Relaxed structures from a DFT study of N on Si's site at the perfect screw dislocation in SiC (F-43m)

They can include metastable forms and reference structures, such as a clean host or a free molecule. Learned potentials proposed many of the starting structures, and made any amorphous part.

The defect in the dipole's cell (C288NSi287, charge +2, net moment 1 μB), relaxed in r2SCAN:
576
Lattice="16.3671 -15.1168 1.5399 15.8743 15.1168 -1.5401 0 0 12.3218" pbc="T T T"
Si 23.156 7.861 -0.747
C 10.636 7.195 -0.568
C 21.366 7.252 -0.583
Si 10.638 5.308 -0.517
Si 12.418 7.832 -0.465
Si 19.551 10.421 -0.46
C 14.233 4.71 -0.379
C 19.58 4.762 -0.434
Si 16.005 5.361 -0.374
C 15.998 7.245 -0.41
Si 17.775 7.893 -0.439
C 12.414 9.719 -0.439
C 17.768 9.778 -0.399
Si 14.19 10.366 -0.368
Si 14.26 2.824 -0.266
C 14.167 12.252 -0.257
Si 15.934 12.909 -0.224
C 21.469 -0.277 0.037
Si 12.621 0.28 -0.029
Si 17.898 0.348 -0.015
Si 31.337 0.306 0.02
C 15.872 14.794 -0.027
C 10.928 -0.393 0.055
Si 4.422 0.365 0.07
C 19.788 -2.801 0.322
Si 10.88 -2.282 0.301
C 4.372 2.247 0.3
Si 27.692 2.779 0.317
Si 21.563 -2.177 0.393
C 25.894 2.102 0.396
C 9.131 -2.995 0.526
Si 6.146 2.866 0.506
Si 9.097 -4.823 0.602
C 6.141 4.756 0.586
C 23.393 -5.338 0.67
Si 24.063 5.316 0.69
C 24.063 7.203 0.736
C 7.286 -5.373 0.842
Si 7.935 5.34 0.818
C 7.939 7.234 0.773
Si 25.177 -4.741 0.903
C 22.278 4.696 0.933
Si 9.732 7.835 0.926
C 25.144 -2.798 0.971
Si 22.245 2.814 1.009
Si 20.463 7.898 0.987
C 20.461 9.787 1.034
Si 5.423 -2.14 1.145
C 8.273 -0.465 1.125
C 9.805 2.144 1.078
C 11.549 4.687 1.068
Si 13.327 5.329 1.134
Si 18.677 5.387 1.114
C 13.318 7.216 1.094
C 18.678 7.268 1.085
Si 15.096 7.862 1.13
Si 11.515 10.346 1.085
C 3.65 -2.804 1.201
Si 26.943 -2.25 1.208
C 20.481 2.255 1.215
Si 11.573 2.797 1.182
C 16.907 4.737 1.176
C 15.087 9.748 1.164
Si 16.863 10.397 1.167
C 15.166 2.195 1.312
Si 16.924 2.855 1.288
C 16.834 12.282 1.281
C 26.809 -0.373 1.462
Si 9.949 0.265 1.467
Si 15.233 0.31 1.524
Si 28.641 0.28 1.549
Si 20.563 0.412 1.496
C 13.483 -0.351 1.566
C 5.318 -0.26 1.578
C 18.833 -0.284 1.579
Si 1.749 0.337 1.55
C 15.405 -12.924 1.748
Si 17.175 -12.268 1.773
C 17.106 -2.825 1.78
Si 13.524 -2.237 1.755
Si 18.875 -2.17 1.802
C 28.59 2.159 1.808
Si 3.474 2.873 1.843
C 17.153 -10.38 1.88
Si 13.576 -9.795 1.915
Si 18.929 -9.735 1.943
Si 15.348 -7.257 1.922
C 15.343 -5.368 1.888
Si 17.118 -4.716 1.889
C 11.76 -2.892 1.857
C 11.786 -10.451 1.977
C 13.566 -7.909 1.955
C 18.925 -7.844 1.971
C 20.705 -5.312 2.023
Si 11.765 -4.778 1.96
Si 8.183 -2.253 2.012
Si 9.983 -7.299 2.119
Si 20.706 -7.211 2.069
C 9.986 -5.419 2.122
C 22.49 -2.78 2.054
Si 6.998 0.442 2.108
C 7.052 2.308 2.099
Si 24.976 2.716 2.086
Si 22.49 -4.704 2.153
C 24.946 4.624 2.159
Si 23.157 7.865 2.328
Si 6.378 -4.702 2.443
C 8.856 4.7 2.431
C 26.097 -5.393 2.459
C 6.387 -2.801 2.539
Si 24.25 -2.219 2.542
C 23.152 1.983 2.538
Si 8.858 2.805 2.497
Si 21.363 5.365 2.496
C 10.631 7.214 2.511
C 21.367 7.249 2.486
C 19.581 4.755 2.645
Si 10.641 5.319 2.563
Si 12.416 7.84 2.614
Si 17.774 7.89 2.641
C 12.407 9.728 2.64
Si 19.549 10.415 2.618
C 27.865 -2.883 2.728
C 14.229 4.704 2.701
Si 16.002 5.357 2.706
C 15.996 7.242 2.67
C 17.767 9.774 2.68
Si 14.186 10.37 2.712
Si 2.728 -2.179 2.806
Si 29.635 -2.237 2.837
C 12.481 2.161 2.786
C 17.83 2.226 2.849
Si 14.251 2.817 2.814
Si 19.58 2.883 2.76
C 14.159 12.257 2.822
N 23.02 0.475 2.931
Si 15.929 12.911 2.857
C 29.576 -0.352 3.033
C 10.736 -0.378 3.139
C 2.628 -0.296 3.057
C 16.147 -0.319 3.089
C 21.668 -0.139 3.067
Si 12.537 0.279 3.052
Si 17.89 0.345 3.058
Si 25.995 0.294 3.125
Si 31.339 0.306 3.08
Si 4.365 0.356 3.142
C 15.86 14.796 3.054
C 18.073 -12.893 3.291
Si 14.5 -12.302 3.321
C 14.429 -2.866 3.31
Si 16.191 -2.207 3.282
C 14.474 -10.414 3.431
Si 16.255 -9.761 3.428
Si 14.441 -4.754 3.419
C 19.81 -2.759 3.407
Si 10.837 -2.255 3.38
C 24.187 -0.331 3.435
C 4.37 2.248 3.381
Si 27.697 2.796 3.414
C 19.826 -10.358 3.491
C 16.247 -7.871 3.463
Si 12.666 -7.295 3.513
Si 18.028 -7.223 3.495
C 12.665 -5.409 3.486
C 18.028 -5.325 3.456
Si 19.81 -4.683 3.521
Si 21.601 -2.134 3.505
C 25.918 2.148 3.528
Si 10.883 -9.837 3.566
Si 21.606 -9.728 3.631
C 10.878 -7.951 3.614
C 21.606 -7.841 3.641
C 9.048 -2.827 3.601
Si 6.135 2.922 3.597
C 23.4 -5.35 3.749
Si 9.066 -4.75 3.678
C 6.137 4.785 3.673
Si 23.397 -7.246 3.799
Si 24.059 5.321 3.768
C 24.062 7.208 3.809
C 7.281 -5.36 3.919
Si 7.939 5.346 3.9
C 7.94 7.239 3.855
Si 25.205 -4.788 3.968
C 25.223 -2.93 4.025
C 22.273 4.706 3.986
Si 9.73 7.841 4.018
Si 22.25 2.826 4.118
C 11.543 4.678 4.147
Si 20.459 7.895 4.061
C 20.455 9.78 4.112
Si 5.424 -2.162 4.222
C 9.785 2.117 4.18
Si 13.324 5.325 4.214
Si 18.676 5.385 4.192
C 13.316 7.215 4.171
C 18.676 7.265 4.163
Si 15.095 7.862 4.209
C 15.087 9.749 4.242
Si 11.513 10.348 4.174
Si 16.864 10.399 4.245
C 3.649 -2.815 4.278
Si 26.988 -2.27 4.276
C 20.485 2.239 4.304
Si 11.563 2.782 4.268
C 16.906 4.736 4.255
C 15.164 2.194 4.389
Si 16.922 2.853 4.366
C 16.837 12.286 4.358
C 26.987 -0.387 4.521
C 13.48 -0.354 4.612
C 5.259 -0.295 4.635
C 18.807 -0.287 4.622
Si 1.747 0.337 4.639
Si 15.227 0.307 4.58
Si 28.711 0.279 4.617
Si 6.98 0.415 4.625
Si 20.548 0.381 4.597
Si 9.903 0.24 4.725
C 15.403 -12.925 4.824
Si 13.518 -2.241 4.821
Si 17.175 -12.27 4.85
C 11.755 -2.898 4.913
C 17.098 -2.828 4.86
Si 18.862 -2.173 4.884
C 28.61 2.16 4.887
Si 3.472 2.872 4.925
C 17.152 -10.382 4.959
Si 13.577 -9.791 4.998
Si 18.929 -9.738 5.023
C 13.566 -7.905 5.038
Si 15.347 -7.256 5.003
C 15.341 -5.368 4.969
Si 11.763 -4.781 5.028
Si 17.116 -4.719 4.971
C 11.792 -10.44 5.066
C 18.923 -7.848 5.051
Si 20.704 -7.218 5.148
C 20.702 -5.325 5.102
C 22.492 -2.821 5.129
C 24.324 -0.441 5.148
Si 9.981 -7.298 5.182
C 9.983 -5.419 5.17
Si 22.487 -4.719 5.229
C 7.042 2.239 5.157
Si 24.954 2.814 5.188
C 24.968 4.695 5.245
Si 8.177 -2.304 5.268
Si 23.156 7.864 5.408
Si 6.369 -4.716 5.529
Si 24.285 -2.276 5.47
C 8.847 4.693 5.509
C 26.092 -5.383 5.56
C 6.369 -2.829 5.64
C 8.267 -0.474 5.61
C 23.156 2.245 5.618
Si 8.838 2.796 5.575
Si 10.638 5.31 5.641
Si 21.358 5.382 5.569
C 10.635 7.199 5.587
C 21.364 7.259 5.559
C 19.58 4.755 5.721
Si 12.418 7.835 5.694
Si 17.775 7.893 5.719
C 12.412 9.722 5.718
Si 19.551 10.422 5.697
C 27.862 -2.885 5.825
Si 19.578 2.879 5.846
C 14.233 4.71 5.781
Si 16.004 5.36 5.786
C 15.998 7.245 5.75
C 17.768 9.778 5.76
Si 14.189 10.367 5.791
Si 2.733 -2.173 5.885
Si 29.632 -2.238 5.926
C 12.499 2.165 5.867
C 17.825 2.223 5.929
Si 14.259 2.824 5.893
C 14.167 12.253 5.901
Si 15.934 12.909 5.935
Si 26.002 0.259 6.026
C 29.575 -0.353 6.133
C 2.657 -0.289 6.14
Si 12.621 0.28 6.13
Si 17.875 0.342 6.13
C 15.872 14.795 6.129
C 10.928 -0.393 6.215
C 16.126 -0.32 6.164
C 21.38 -0.29 6.159
Si 31.335 0.306 6.172
Si 4.422 0.365 6.23
Si 23.088 0.436 6.164
C 18.07 -12.893 6.371
Si 14.507 -12.298 6.402
C 14.416 -2.861 6.389
Si 16.18 -2.208 6.36
C 14.478 -10.413 6.511
Si 16.255 -9.763 6.508
C 16.245 -7.876 6.543
C 18.017 -5.341 6.536
Si 14.436 -4.749 6.499
C 19.774 -2.811 6.486
Si 10.88 -2.282 6.461
C 4.372 2.247 6.46
Si 27.69 2.787 6.482
C 19.826 -10.357 6.572
Si 10.889 -9.801 6.649
Si 12.667 -7.281 6.594
Si 18.023 -7.231 6.574
C 12.66 -5.395 6.566
Si 19.793 -4.704 6.6
Si 21.542 -2.167 6.553
C 25.9 2.125 6.574
Si 21.605 -9.722 6.722
C 10.881 -7.915 6.696
C 21.606 -7.837 6.725
C 9.131 -2.994 6.686
Si 6.146 2.866 6.667
C 6.141 4.754 6.747
C 23.398 -5.342 6.832
Si 9.097 -4.822 6.761
Si 23.399 -7.241 6.883
Si 24.064 5.356 6.854
C 7.939 7.23 6.934
C 24.066 7.234 6.898
C 7.286 -5.371 6.998
Si 7.935 5.338 6.979
Si 25.182 -4.739 7.06
C 25.164 -2.804 7.127
C 22.259 4.791 7.082
Si 9.732 7.83 7.085
Si 20.463 7.905 7.142
C 9.805 2.145 7.239
Si 22.251 2.942 7.162
C 11.549 4.688 7.228
C 18.679 7.27 7.242
C 20.462 9.792 7.19
Si 11.514 10.345 7.245
Si 5.423 -2.14 7.305
C 8.274 -0.464 7.286
Si 11.574 2.798 7.342
C 16.907 4.737 7.336
Si 13.327 5.33 7.295
Si 18.678 5.388 7.272
C 13.317 7.218 7.254
Si 15.096 7.863 7.29
C 15.085 9.749 7.325
Si 16.863 10.398 7.327
C 3.65 -2.804 7.36
Si 26.957 -2.246 7.36
C 20.491 2.256 7.384
Si 16.922 2.853 7.449
C 16.833 12.283 7.441
C 15.165 2.194 7.473
C 26.85 -0.368 7.601
Si 9.951 0.266 7.628
Si 20.48 0.373 7.638
C 13.482 -0.35 7.726
C 5.317 -0.26 7.738
C 18.759 -0.292 7.718
Si 1.749 0.337 7.709
Si 15.23 0.309 7.682
Si 28.659 0.284 7.695
C 15.406 -12.924 7.907
Si 17.175 -12.269 7.932
C 17.087 -2.834 7.938
Si 13.523 -2.236 7.915
C 17.152 -10.382 8.04
C 15.337 -5.371 8.048
Si 17.11 -4.723 8.049
C 11.76 -2.888 8.017
Si 18.847 -2.182 7.958
C 28.601 2.163 7.965
Si 3.474 2.872 8.003
C 11.792 -10.441 8.14
Si 13.577 -9.793 8.076
Si 18.929 -9.737 8.104
C 13.567 -7.906 8.116
C 18.924 -7.847 8.131
Si 15.346 -7.258 8.082
Si 11.767 -4.772 8.121
Si 20.706 -7.213 8.229
C 20.705 -5.318 8.183
C 22.505 -2.789 8.218
Si 8.184 -2.252 8.172
Si 24.987 2.819 8.248
Si 9.988 -7.283 8.281
C 9.989 -5.408 8.283
Si 22.494 -4.704 8.312
Si 6.998 0.442 8.269
C 7.052 2.307 8.26
C 24.981 4.701 8.319
Si 23.158 7.884 8.492
C 26.1 -5.402 8.618
Si 6.38 -4.698 8.602
Si 23.131 0.458 8.622
C 8.855 4.699 8.592
C 6.388 -2.798 8.699
Si 24.305 -2.259 8.717
C 23.176 2.319 8.65
Si 8.858 2.804 8.658
Si 10.641 5.318 8.724
Si 21.356 5.412 8.657
C 10.631 7.211 8.673
C 21.363 7.282 8.652
C 19.58 4.769 8.805
C 15.997 7.242 8.83
Si 12.416 7.839 8.776
Si 17.776 7.891 8.801
C 12.406 9.728 8.802
C 17.768 9.775 8.841
Si 19.55 10.414 8.78
C 27.87 -2.884 8.887
C 12.482 2.162 8.948
Si 19.58 2.894 8.911
C 14.23 4.705 8.862
Si 16.003 5.357 8.867
Si 14.185 10.37 8.874
Si 2.728 -2.179 8.967
Si 29.639 -2.235 8.997
C 17.829 2.229 9.011
Si 14.252 2.817 8.976
C 14.157 12.258 8.986
Si 15.927 12.911 9.019
C 2.626 -0.296 9.217
C 29.587 -0.349 9.189
C 21.461 -0.247 9.213
Si 12.54 0.281 9.215
Si 17.873 0.346 9.218
Si 31.345 0.308 9.238
C 15.859 14.797 9.218
C 10.739 -0.375 9.301
C 16.139 -0.32 9.257
Si 26.093 0.276 9.266
Si 4.364 0.356 9.303
Si 16.186 -2.208 9.444
C 18.073 -12.894 9.451
Si 14.505 -12.299 9.48
C 14.426 -2.864 9.472
Si 10.839 -2.251 9.542
C 4.369 2.248 9.542
C 14.477 -10.412 9.591
Si 16.256 -9.762 9.589
C 16.245 -7.874 9.623
C 12.67 -5.399 9.647
C 18.017 -5.338 9.615
Si 14.442 -4.751 9.58
C 19.774 -2.799 9.561
Si 21.541 -2.15 9.62
C 24.42 -0.462 9.578
Si 27.709 2.803 9.567
C 19.825 -10.359 9.652
Si 10.899 -9.801 9.725
Si 12.674 -7.282 9.674
Si 18.024 -7.23 9.654
Si 19.794 -4.699 9.677
C 25.932 2.148 9.664
Si 21.605 -9.731 9.792
C 10.892 -7.924 9.775
C 21.604 -7.846 9.802
Si 9.069 -4.742 9.84
C 9.05 -2.82 9.763
Si 6.134 2.921 9.758
C 6.136 4.783 9.835
C 23.401 -5.362 9.911
Si 24.065 5.351 9.926
Si 23.395 -7.252 9.959
C 7.939 7.236 10.018
C 24.066 7.229 9.974
C 7.283 -5.346 10.082
Si 25.212 -4.823 10.14
Si 7.938 5.344 10.062
C 25.244 -2.991 10.207
Si 22.25 2.918 10.201
C 22.263 4.773 10.16
Si 9.732 7.83 10.186
Si 20.46 7.899 10.233
C 9.786 2.117 10.342
C 11.543 4.678 10.309
C 13.317 7.214 10.332
C 18.677 7.269 10.326
C 20.456 9.782 10.28
Si 11.512 10.341 10.341
C 3.65 -2.816 10.44
Si 26.998 -2.285 10.443
Si 5.425 -2.162 10.384
Si 11.564 2.782 10.43
C 16.908 4.738 10.418
Si 13.324 5.325 10.375
Si 18.677 5.39 10.354
Si 15.096 7.862 10.37
C 15.087 9.749 10.403
Si 16.865 10.398 10.407
C 20.492 2.27 10.456
Si 16.924 2.855 10.528
C 16.837 12.285 10.519
C 15.167 2.195 10.552
C 27.04 -0.393 10.693
Si 20.52 0.404 10.673
C 13.485 -0.352 10.779
C 5.259 -0.295 10.796
C 18.803 -0.287 10.804
Si 1.747 0.337 10.802
Si 15.232 0.31 10.751
Si 28.742 0.279 10.785
Si 6.98 0.415 10.786
Si 9.904 0.241 10.887
C 15.408 -12.923 10.984
Si 17.177 -12.269 11.011
C 17.097 -2.828 11.023
Si 13.521 -2.238 10.985
Si 18.861 -2.179 11.041
C 28.618 2.161 11.045
C 17.153 -10.382 11.12
C 15.341 -5.367 11.131
Si 17.115 -4.719 11.131
C 11.757 -2.894 11.076
Si 3.473 2.872 11.087
C 11.801 -10.431 11.223
Si 13.583 -9.786 11.158
Si 18.929 -9.738 11.184
C 13.571 -7.901 11.199
C 18.922 -7.85 11.211
Si 15.349 -7.255 11.164
Si 11.767 -4.776 11.19
C 24.398 -0.489 11.247
Si 9.987 -7.286 11.342
Si 20.703 -7.22 11.307
C 9.986 -5.41 11.332
C 20.698 -5.328 11.26
C 22.484 -2.822 11.277
C 7.042 2.239 11.319
Si 24.993 2.806 11.3
Si 22.482 -4.721 11.381
Si 8.177 -2.303 11.431
C 24.971 4.684 11.394
Si 24.29 -2.321 11.621
C 26.095 -5.401 11.735
Si 6.37 -4.713 11.695
C 23.165 2.25 11.694
Si 8.837 2.796 11.737
C 8.847 4.692 11.671
Si 21.362 5.373 11.744
C 6.369 -2.826 11.803
C 8.267 -0.473 11.772
Si 23.001 0.464 11.805
C 27.859 -2.89 11.998
Si 2.733 -2.173 12.047
C 12.5 2.165 12.029
Si 19.58 2.893 11.991
Si 29.63 -2.24 12.094
C 17.832 2.227 12.092
Si 26.037 0.247 12.178
C 29.578 -0.354 12.31
C 2.657 -0.289 12.303
C 16.144 -0.317 12.339
C 18.071 -12.893 12.533
Si 16.189 -2.205 12.526
Si 14.513 -12.295 12.562
C 14.422 -2.859 12.553
C 14.481 -10.41 12.673
C 19.826 -10.357 12.734
Si 16.258 -9.761 12.67
C 16.247 -7.873 12.704
Si 18.025 -7.228 12.735
C 12.662 -5.395 12.728
C 18.02 -5.337 12.696
Si 14.439 -4.747 12.661
Si 10.893 -9.803 12.804
Si 12.669 -7.281 12.755
Si 19.797 -4.699 12.757
Si 21.604 -9.722 12.883
C 10.882 -7.917 12.855
C 21.605 -7.835 12.887
Si 23.397 -7.241 13.043
